Computed values

Crystal & Space group & System & Theory & Surface energy σ [J/m²] \\
\hline
scheelite-type RbReO4(101) & - & outermost layer Rb, subsurface O & DFT (r2SCAN) & 0.20 \\
Sc4C2As & Cmcm & (001) surface, ending in half a plane of ScAs over Sc & DFT (r2SCAN) & 1.45 \\
Er1 H3 O3(10-10) & #176 & outermost layer O, subsurface 2 H & DFT (r2SCAN) & 0.36 \\
Ba2MgSeO6 & Fm-3m & (210) surface, ending in half a plane of Ba2O2 over O & DFT (r2SCAN) & 1.01 \\
KNiPO4·H2O & Pmn21 & (110) surface, ending in H over O and O & r²SCAN+U & 0.50 \\
C10H10Cl4MnN2(20-1) & #15 & outermost layer H, subsurface CH & r²SCAN+rVV10 & 0.17 \\
O6 Sn3 W1(100) & #15 & outermost layer 0.5 Sn (out of Sn2O), subsurface half a layer of O, half a layer of O, O, Sn1.5O (out of Sn2O) and SnW & r²SCAN+rVV10 & 0.45 \\
La2 O2 S3 Sn1(001) & #62 & outermost layer half a layer of La4S6, subsurface Sn & DFT (r2SCAN) & 0.70 \\
Ba2IrO4 & I41/acd & (001) surface, ending in O over Ba & DFT (r2SCAN) & 0.43 \\
In2 Se4 Te1(101) & #87 & outermost layer Se, subsurface In & r²SCAN+rVV10 & 0.46 \\
Ba1 Ir2 Si9(111) & #15 & outermost layer BaSi, subsurface 4 Si & DFT (r2SCAN) & 1.19 \\
Gd1 Te2 Tl1(10-14) & #166 & outermost layer Te, subsurface TlGd & r²SCAN+rVV10 & 0.43 \\
Co1 Si2 Y1(010) & #63 & outermost layer Si, subsurface Y & DFT (r2SCAN) & 1.82 \\
C15 TaV2 & Fd-3m & (100) surface, ending in half a plane of V over Ta & DFT (r2SCAN) & 2.95 \\
Au3 Ca3 In1(100) & #62 & outermost layer Au, subsurface In & DFT (r2SCAN) & 0.92 \\
N2 Zr5(20-1) & #15 & outermost layer half a layer of N, subsurface 2 Zr & DFT (r2SCAN) & 2.19 \\
Ba3 O7 Zr2(100) & #139 & outermost layer Ba3 O7 Zr2, subsurface Ba3 O7 Zr2 & DFT (r2SCAN) & 1.05 \\
Ir2 Si1(101) & #62 & outermost layer Si, subsurface Ir & DFT (r2SCAN) & 2.49 \\
O15 V8(1-10) & #2 & outermost layer half a layer of O, subsurface half a layer of V, 2 O, V, half a layer of O and O & DFT (r2SCAN) & 0.88 \\
Al2 Ca1 Ga2(001) & #139 & outermost layer half a layer of Ca, subsurface Ga & DFT (r2SCAN) & 0.89 \\
Ge2 Mg1 Na4 Se6(001) & #5 & outermost layer half a layer of Na, subsurface Se & DFT (r2SCAN) & 0.39 \\
Hf1 O8 Ti3(010) & #2 & outermost layer O, subsurface O, O, O and Hf & DFT (r2SCAN) & 1.01 \\
B9 N1 Zn1(10-11) & #166 & outermost layer 3 B, subsurface B & DFT (r2SCAN) & 2.39 \\
Ni1 Pd5(100) & #123 & outermost layer half a layer of Pd, subsurface NiPd2 & DFT (r2SCAN) & 1.81 \\
Sb1 Sc1 Te3(101) & #62 & outermost layer Sb, subsurface half a layer of Te and Te & r²SCAN+rVV10 & 0.32 \\
Ga1 Ni1 Tm1(001) & #62 & outermost layer Tm, subsurface Ni & DFT (r2SCAN) & 1.75 \\
AlB2-type ScB2(10-10) & #191 & outermost layer half a layer of Sc, subsurface B & DFT (r2SCAN) & 3.26 \\
Au1 Co2 Ge4(10-14) & #166 & outermost layer half a layer of Au, subsurface Ge & DFT (r2SCAN) & 1.11 \\
LaCuO3 & R-3c & (11-20) surface, ending in 2 O over O & DFT (r2SCAN) & 1.25 \\
Bi3 O2 S3(001) & #139 & outermost layer S, subsurface Bi & r²SCAN+rVV10 & 0.30 \\
C15 LaRh2(100) & - & outermost layer half a layer of Rh, subsurface La & DFT (r2SCAN) & 1.65 \\
La1 Pt2 Sc1 Si2(10-10) & #164 & outermost layer half a layer of LaSc, subsurface PtSi & DFT (r2SCAN) & 1.89 \\